Crystal; Symmetry; System; Functional; Remark; Result
tetradymite-type Bi2Te2Se; R-3m; hole carriers; r2SCAN with spin–orbit coupling; The undoped crystal's own electrons and holes change the coefficient by 10 μV/K or more up to 10¹⁸ per cm³ at 300 K, up to 10¹⁹ at 600 K and up to 10²⁰ at 900 K, and the second set's often at heavier doping and lower temperature too. Those values, of which some even have their sign reversed, hang on the gap, and on giving electrons and holes the same relaxation time. r2SCAN usually makes a gap too narrow. HSE06 gives these bands a gap of 0.27 eV; Seebeck coefficient at 900 K (doping 1e+18 per cm³) -5 μV/K
Ba5Bi2O10; Cc; holes; HSE06 with spin–orbit coupling; The holes are so heavy that they may hop rather than move in bands, which the calculation assumes; "Seebeck coefficient at 900 K (doping 1e+18 per cm³) 874 μV/K; Seebeck coefficient at 900 K (doping 1e+19 per cm³) 675 μV/K; Seebeck coefficient at 900 K (doping 1e+20 per cm³) 477 μV/K; Seebeck coefficient at 900 K (doping 1e+21 per cm³) 276 μV/K"
ordered Sn0.5Ge0.5Te; Pnma; conduction-band electrons; HSE06 with spin–orbit coupling; -; "Seebeck coefficient at 900 K (doping 1e+18 per cm³) -160 μV/K; Seebeck coefficient at 900 K (doping 1e+19 per cm³) -293 μV/K; Seebeck coefficient at 900 K (doping 1e+20 per cm³) -222 μV/K; Seebeck coefficient at 900 K (doping 1e+21 per cm³) -96 μV/K"
WY2O6; P212121; hole carriers; r2SCAN with spin–orbit coupling; The holes are so heavy that they may hop rather than move in bands, which the calculation assumes; "Seebeck coefficient at 900 K (doping 1e+18 per cm³) 818 μV/K; Seebeck coefficient at 900 K (doping 1e+19 per cm³) 620 μV/K; Seebeck coefficient at 900 K (doping 1e+20 per cm³) 422 μV/K; Seebeck coefficient at 900 K (doping 1e+21 per cm³) 227 μV/K"
beta-LaSc3(BO3)4; R32; electrons; HSE06 with spin–orbit coupling; The electrons are so heavy that they may hop rather than move in bands, which the calculation assumes; "Seebeck coefficient at 900 K (doping 1e+18 per cm³) -847 μV/K; Seebeck coefficient at 900 K (doping 1e+19 per cm³) -648 μV/K; Seebeck coefficient at 900 K (doping 1e+20 per cm³) -450 μV/K; Seebeck coefficient at 900 K (doping 1e+21 per cm³) -250 μV/K"
Rh8Sr3B6; Fmmm; conduction-band electrons; r2SCAN with spin–orbit coupling; The undoped crystal's own electrons and holes change the coefficient by 10 μV/K or more up to 10²¹ per cm³ at 300 K, up to 10²¹ at 600 K and up to 10²¹ at 900 K, and the second set's often at heavier doping and lower temperature too. Those values, of which some even have their sign reversed, hang on the overlap, and on giving electrons and holes the same relaxation time. r2SCAN can close a real gap; "Seebeck coefficient at 900 K (doping 1e+18 per cm³) 3 μV/K; Seebeck coefficient at 900 K (doping 1e+19 per cm³) 3 μV/K"
CaCu2O4; I41/a; holes; HSE06 with spin–orbit coupling; The holes are so heavy that they may hop rather than move in bands, which the calculation assumes; "Seebeck coefficient at 900 K (doping 1e+18 per cm³) 890 μV/K; Seebeck coefficient at 900 K (doping 1e+19 per cm³) 691 μV/K; Seebeck coefficient at 900 K (doping 1e+20 per cm³) 493 μV/K; Seebeck coefficient at 900 K (doping 1e+21 per cm³) 294 μV/K"
tetragonal double perovskite WZnSr2O6; -; hole carriers; HSE06 with spin–orbit coupling; -; "Seebeck coefficient at 900 K (doping 1e+18 per cm³) 838 μV/K; Seebeck coefficient at 900 K (doping 1e+19 per cm³) 639 μV/K; Seebeck coefficient at 900 K (doping 1e+20 per cm³) 441 μV/K; Seebeck coefficient at 900 K (doping 1e+21 per cm³) 247 μV/K"